wurtzite AlN [P6_3mc], hydrogen interstitial, ground-state configuration in each charge state
functional: DFT-r2SCAN
remark: not checked against measurements
transition level above valence band (+1/-1): 2.62 eV
pressure coefficient of the transition level's height above the valence band (+1/-1): -5 meV/GPa
pressure coefficient of the transition level's depth below the conduction band (+1/-1): 47 meV/GPa

B-Ta2O5, platinum interstitial
functional: G₀W₀@r2SCAN + r2SCAN relaxation energies
remark: a lower state may be missing; spin-orbit coupling matters here, and is left out; less sure for a partly filled d or f shell; the host's gap is unsure; not converged with the cell's size; not checked against measurements
transition level above valence band (+2/0): 2.75 eV

monoclinic Ga2O3, complex of magnesium replacing gallium and a vacancy on the oxygen sublattice, ground-state configuration in each charge state
functional: DFT-r2SCAN
remark: its two charges lie on unlike sites or axes; not checked against measurements
transition level above valence band (+1/-1): 2.06 eV
pressure coefficient of the transition level's height above the valence band (+1/-1): -22 meV/GPa
pressure coefficient of the transition level's depth below the conduction band (+1/-1): 67 meV/GPa

wurtzite GaN [P63mc], Li on Ga's site next to interstitial F, in its lowest form at each charge
functional: DFT-HSE06
remark: not checked against measurements
transition level above valence band (-1/-2): 2.16 eV
pressure coefficient of the transition level's height above the valence band (-1/-2): 9 meV/GPa
pressure coefficient of the transition level's depth below the conduction band (-1/-2): 30 meV/GPa

bixbyite In2O3 [Ia-3], phosphorus interstitial
functional: r2SCAN with HSE06 band edges + a hydrogenic model with r2SCAN's band mass
remark: a lower state may be missing; the host's gap may be too narrow
transition level above valence band (+2/+1): 2.50 eV
transition level below conduction band (+2/+1): 0.10 eV
transition level above valence band (+1/0): 2.58 eV
transition level below conduction band (+1/0): 0.03 eV

an extra Cu atom in amorphous SiO2 of ordinary density, built by bond switching, mean over cells' lowest sites
functional: PBEsol on r2SCAN geometries
remark: not checked against measurements; the glass is a bond-switching model
transition level above valence band (+2/+1): 0.07 eV
transition level above valence band (+1/-1): 3.85 eV

zinc-blende GaAs [F-43m], Si on Ga's site next to a vacancy of As, net spin 0 μB at charge +2 and 1 μB at charge +1, in a metastable form at charge +2
functional: HISS
remark: one charge is never the lowest (negative U); the pair isn't bound at some charges; this method missed its lab check
transition level above valence band (+2/+1): 0.98 eV
transition level below conduction band (+2/+1): 0.74 eV

H adatom on free-standing monolayer SnS (puckered)
functional: DFT-HSE06
remark: one charge is never the lowest in HSE06 (negative U); such values missed their lab check
transition level above valence band (+1/0): 1.62 eV
transition level below conduction band (+1/0): 0.61 eV
transition level relative to the vacuum level (+1/0): -3.59 eV
transition level above valence band (0/-1): 0.99 eV
transition level below conduction band (0/-1): 1.25 eV
transition level relative to the vacuum level (0/-1): -4.22 eV

ferroelectric orthorhombic HfO2, lead replacing hafnium
functional: G₀W₀@r2SCAN + r2SCAN relaxation energies
remark: spin-orbit coupling matters here, and is left out; the host's gap may be too narrow; the carriers probably lie mostly on the host's atoms; not converged with the cell's size; not checked against measurements
transition level above valence band (0/-2): 2.99 eV

β-Si3N4, cadmium replacing silicon, ground-state configuration in each charge state
functional: DFT-HSE06
remark: the spin is unsure; not checked against measurements
transition level above valence band (0/-1): 0.71 eV
pressure coefficient of the transition level's height above the valence band (0/-1): 0 meV/GPa
pressure coefficient of the transition level's depth below the conduction band (0/-1): 14 meV/GPa

substitutional Se on the Mo site of freestanding single-layer Janus MoSSe (2H phase)
functional: DFT-HSE06
remark: such values missed their lab check
transition level above valence band (+1/0): 0.31 eV
transition level below conduction band (+1/0): 1.79 eV
transition level relative to the vacuum level (+1/0): -5.75 eV
transition level above valence band (0/-1): 1.37 eV
transition level below conduction band (0/-1): 0.73 eV
transition level relative to the vacuum level (0/-1): -4.69 eV

vacancy of W in free-standing monolayer WSSe (Janus 2H)
functional: DFT-HSE06
remark: such values missed their lab check
transition level above valence band (0/-1): 1.22 eV
transition level below conduction band (0/-1): 1.02 eV
transition level relative to the vacuum level (0/-1): -4.60 eV

zinc-blende ZnTe, rhenium replacing zinc
functional: DFT-HSE06
remark: spin-orbit coupling matters here, and is left out; less sure for a partly filled d or f shell; a charge may not be stable
transition level above valence band (0/-1): 1.98 eV
transition level below conduction band (0/-1): 0.34 eV
transition level above valence band (-1/-2): 2.01 eV
transition level below conduction band (-1/-2): 0.31 eV

low quartz (SiO2), antimony replacing silicon, ground-state configuration in each charge state
functional: DFT-HSE06
remark: not checked against measurements
transition level above valence band (0/-1): 4.06 eV
pressure coefficient of the transition level's height above the valence band (0/-1): 80 meV/GPa
pressure coefficient of the transition level's depth below the conduction band (0/-1): 25 meV/GPa

BiOCl (monolayer, free-standing), defect: V_Cl
functional: rev-vdW-DF2
remark: a carrier spreads over the cell; one charge is never the lowest in HSE06 (negative U); such values missed their lab check
transition level above valence band (+1/0): 2.62 eV
transition level below conduction band (+1/0): 0.13 eV
transition level relative to the vacuum level (+1/0): -5.04 eV
transition level above valence band (0/-1): 2.90 eV
transition level below conduction band (0/-1): -0.15 eV
transition level relative to the vacuum level (0/-1): -4.76 eV

substitutional Cr on the W site with an adjacent H adatom in freestanding single-layer 2H-WSe2
functional: r2SCAN+rVV10
remark: the same atoms are lower as another defect; such values missed their lab check
transition level above valence band (-1/-2): 2.28 eV
transition level below conduction band (-1/-2): -0.58 eV
transition level relative to the vacuum level (-1/-2): -3.06 eV

alpha-Al2O3 [R-3c], nitrogen interstitial
functional: DD-RSH-CAM
remark: a lower state may be missing; the host's gap may be too wide; this method missed its lab check
transition level above valence band (+3/+1): 3.69 eV
transition level below conduction band (+3/+1): 6.29 eV
transition level above valence band (+1/0): 3.71 eV
transition level below conduction band (+1/0): 6.27 eV
transition level above valence band (0/-1): 5.28 eV
transition level below conduction band (0/-1): 4.70 eV

diamond-cubic Ge, substitutional barium dopant
functional: G₀W₀@r2SCAN + r2SCAN relaxation energies
remark: an unsure finite-size correction; a charge may not be stable; not converged with the cell's size; spin-orbit coupling matters here, and is left out; not checked against measurements
transition level above valence band (-1/-2): 0.60 eV

ζ-Nb2O5, carbon replacing oxygen, 8f Wyckoff site, 2 Nb neighbours, mean distance 1.94 Å
functional: DFT-HSE06
remark: the host's gap is unsure
transition level above valence band (+1/-2): 3.35 eV
transition level below conduction band (+1/-2): 0.82 eV

4H-SiC, yttrium replacing silicon, ground-state configuration in each charge state
functional: DFT-HSE06
remark: the spin is unsure; not checked against measurements
transition level above valence band (+1/0): 0.23 eV
pressure coefficient of the transition level's height above the valence band (+1/0): 3 meV/GPa
pressure coefficient of the transition level's depth below the conduction band (+1/0): -1 meV/GPa

diamond cubic Si [Fd-3m], complex of a lattice vacancy and an oxygen interstitial, N↑ − N↓ equivalent to 1 μB at q = +1 and 0 μB at q = 0
functional: DFT-HSE06
transition level above valence band (+1/0): 0.09 eV
transition level below conduction band (+1/0): 1.05 eV

wurtzite InN, copper replacing indium
functional: DD-RSH-CAM
remark: an unsure finite-size correction; less sure for a partly filled d or f shell; this method missed its lab check
transition level above valence band (+2/0): 0.61 eV
transition level below conduction band (+2/0): 0.07 eV

HfSiO4 [I41/amd], Sb on Hf's site
functional: DD-RSH-CAM
remark: this method missed its lab check
transition level above valence band (+1/-1): 4.25 eV
transition level below conduction band (+1/-1): 4.61 eV

A-La2O3, complex of silicon replacing lanthanum and a hydrogen interstitial, ground-state configuration in each charge state
functional: DD-r2SCAN
remark: not checked against measurements
transition level above valence band (+2/0): 3.97 eV
pressure coefficient of the transition level's height above the valence band (+2/0): -9 meV/GPa
pressure coefficient of the transition level's depth below the conduction band (+2/0): 12 meV/GPa

alpha-GeSe [Pnma], interstitial Ru
functional: G₀W₀@r2SCAN + r2SCAN+rVV10 relaxation energies
remark: a lower state may be missing; less sure for a partly filled d or f shell; a charge may not be stable; not converged with the cell's size; not checked against measurements
transition level above valence band (0/-1): 0.92 eV
transition level above valence band (-1/-2): 0.99 eV

zinc-blende GaP, chlorine replacing phosphorus, ground-state configuration in each charge state
functional: DFT-HSE06
remark: not checked against measurements
transition level above valence band (+2/0): 1.55 eV
pressure coefficient of the transition level's height above the valence band (+2/0): -26 meV/GPa
pressure coefficient of the transition level's depth below the conduction band (+2/0): 5 meV/GPa

Al7BN8 [Cm], molybdenum replacing boron, alloy with ordered site occupancies
functional: DD-RSH-CAM
remark: less sure for a partly filled d or f shell
transition level above valence band (+3/+2): 1.19 eV
transition level below conduction band (+3/+2): 4.72 eV
transition level above valence band (+2/+1): 1.70 eV
transition level below conduction band (+2/+1): 4.22 eV
transition level above valence band (+1/0): 3.72 eV
transition level below conduction band (+1/0): 2.20 eV

monoclinic ZrO2 [P2_1/c], antimony replacing zirconium
functional: DFT-HSE06
remark: the host's gap may be too narrow; this method missed its lab check
transition level above valence band (+1/-1): 3.18 eV
transition level below conduction band (+1/-1): 2.09 eV

wurtzite CdSe [P63mc], H on Se's site
functional: DD-RSH-CAM + a hydrogenic model with r2SCAN's band mass
remark: spin-orbit coupling matters here, and is left out; this method missed its lab check
transition level above valence band (+1/0): 2.08 eV
transition level below conduction band (+1/0): 0.02 eV

WO3 [P2_1/c], yttrium replacing tungsten
functional: DFT-HSE06
remark: the host's gap is unsure
transition level above valence band (-1/-3): 1.56 eV
transition level below conduction band (-1/-3): 1.55 eV

ZnInGaO4 [R3m], phosphorus replacing gallium
functional: r2SCAN with HSE06 band edges + a hydrogenic model with r2SCAN's band mass
remark: the host's gap may be too narrow
transition level above valence band (+2/+1): 2.92 eV
transition level below conduction band (+2/+1): 0.11 eV
transition level above valence band (+1/0): 3.00 eV
transition level below conduction band (+1/0): 0.03 eV

As on N's site in free-standing monolayer h-BN
functional: rev-vdW-DF2
remark: the electrons may not be bound; such values missed their lab check
transition level above valence band (0/-1): 4.77 eV
transition level relative to the vacuum level (0/-1): -1.20 eV